Calculations on the (110) surface of YScIn2N4 in P4mm (7.0 Å film) with HSE yield an IP of 4.2 eV.

With GGA-PBEsol, we obtain for the (10-10) surface of SrMg2Ag2Sn2 in R-3m (6.8 Å film) a density of states within about 0.2 eV of the Fermi energy of 0.504 states/eV per atom.

Calculations on a Te atom occupying a Se lattice site (site 2 of 2) in Hg₄SSe₃ in Pmn2₁, no. 31 (1 in 12) with GGA-PBEsol yield a ΔE_sub of 0.2 eV.

With HSE, we obtain for the (001) surface of Ag2SO3 in P21/c (9.4 Å film) a calculated band gap of 3.8 eV. Experiment gives bulk Ag2SO3 (P21/c) an optical gap of 3.31 eV (powder, UV-vis diffuse reflectance).

Calculations on Ir4PtAl5 in P4/mmm with GGA-PBEsol (remark: without LO-TO splitting) yield a highest optical phonon frequency at Γ of 441 cm⁻¹.

Calculations on the (101) surface of ScCuOS in P4/nmm (13.2 Å film) with GGA-PBEsol yield an average nearest-neighbor distance of 2.108 Å, a film thickness (nucleus to nucleus) of 13.57 Å and a closest atom–atom distance of 1.978 Å.

Calculations on Y₄Bi₃PS₄ in I4̄2m, no. 121 with r²SCAN yield a formation enthalpy of -1.5 eV atom⁻¹.

With r²SCAN, we obtain for IrNi₅Zn₄ in P4/mmm, no. 123 a cell parameter a of 2.648 Å, a unit-cell edge length c of 16.75 Å, a crystallographic density D_x of 10.57 g/cc, an average nearest-neighbor distance of 2.504 Å and a closest atom–atom distance of 2.488 Å.